DFT results

ordered Cd0.5Zn0.5GeP2 (I-4), lithium-on-zinc substitution by DD-RSH-CAM → (-/0) acceptor level above the valence band 0.03 eV, (-/0) acceptor level below the conduction band 1.89 eV